DFT results

Within r2SCAN, La3AlO6 [Cmc21, #36] is found to have an energy of formation of -3.63 eV/atom.
Interstitial H in tetragonal SrSnO3 [I4/mcm] was studied in HSE06, where its transition level above valence band (+1/0) equals 3.47 eV and its transition level below conduction band (+1/0) equals 0.01 eV.
Mn on Ga's site next to interstitial Li in wurtzite GaN [P63mc] was studied in HSE06, where its net spin moment (charge +2) equals 3 μB, its net spin moment (charge +1) equals 4 μB and its net spin moment (charge 0) equals 5 μB.
Experimentally, UAsTe (I4/mmm) has a band gap of 0 eV (UGeTe type, metallic, no gap). Within r2SCAN, UAsTe [I4/mmm, #139] is found to have a theoretical band gap with spin-orbit coupling of 0.00 eV.
Within r2SCAN, the (In_Sn + Sn_In) defect complex in In4Sn3O12 [P1, #1] (charge: 0) is found to have an energy to exchange two nearby atoms of 0.00 eV.
Within r2SCAN, the (112) face of Ge5Si11 [Cm, #8] (Ge2Si6 termination above Ge3Si5, from the bulk band edges) is found to have an electron affinity of 4.35 eV.
Within r2SCAN, the (111) face of CsCl-type LiHg (a half layer of Hg termination above Li) is found to have a work function of 3.47 eV.
The (110) face of Ca2AlTiSi2O9F [P1, #1] (2 O termination above 2 O and Ca2AlTiSi2OF) was studied in r2SCAN, where its mean surface energy equals 0.93 J/m², its filled surface states above valence top equals 0.93 eV and its mean tensile surface stress averaged over directions equals 2.1 N/m.
The (010) face of CuGe2As3 [Imm2, #44] (GeAs termination above CuAs) was studied in r2SCAN, where its outer atoms move out from slab middle (As) equals 0.40 Å and its outer atoms move out from slab middle (Ge) equals -0.51 Å.
Within HSE06, a vacant S site (VS) in La3AgSiS7 [P63, #173] (Wyckoff position 6c at (0.12, 0.59, 0.77)) (remark: further charges may be stable) is found to have a transition level above valence band (+2/0) of 1.64 eV and a transition level below conduction band (+2/0) of 1.15 eV.
Within r2SCAN with HSE06 band edges, a Zn self-interstitial (Zn_{i}) in defect spinel Zn2Ti3O8 (remark: further charges may be stable) is found to have a zero phonon line (hole capture at charge +1) of 3.73 eV, a relaxation energy (hole capture at charge +1) of 0.72 eV, a mean phonon energy (hole capture at charge +1) of 74 meV, a lower bound on the Huang Rhys factor (hole capture at charge +1) of 9.7, a classical barrier to nonradiative capture (hole capture at charge +1) of 3.14 eV and an emission peak if radiative (hole capture at charge +1) of 3.01 eV.
Within HSE06, the (211) surface of cubic K2TeCl6 [Fm-3m] (ending in half a plane of Cl over KTeCl (out of K2TeCl2) and 4 Cl, from the bulk band edges) is found to have an ionization energy of 6.59 eV.
A random alloy of YTi0.25Cr0.75O3 [Pnma] was studied in r2SCAN+U, where its mixing energy equals 3.6 meV/atom, its interaction parameter equals 0.095 eV per shared site, its net spin moment equals 0.00 μB/atom, its density equals 5.61 g/cm³ and its volume above Vegard's law equals 0.0 %.
Cr substituting for Sb (CrSb) in Na3SbO3 [I-43m, #217] (in the growth regime where the defect forms most readily) was studied in r2SCAN with HSE06 band edges, where its formation energy with Fermi level in mid gap equals 1.26 eV.
CrSnO4 [P21/c, #14] was studied in r2SCAN, where its volume equals 10.7 Å³/atom.
Interstitial H (H_{i}) in Ag2SnSeS2 [Cmc21, #36] was studied in r2SCAN+rVV10 with HSE06 band edges (remark: further charges may be stable), where its transition level above valence band (+1/-1) equals 1.00 eV and its transition level below conduction band (+1/-1) equals 0.04 eV.